Computed values

| compound | case | functional | remark | closest bonding distance of adsorbate Si to surface Ti [Å] |
|---|---|---|---|---|
| SiH2(NEt2)2 adsorbed on bare TiN(111), ending in Ti | coverage 0.68 per nm², intact | vdW-DF2 | at best metastable, as a reacted form is lower in r2SCAN+rVV10 | 2.59 |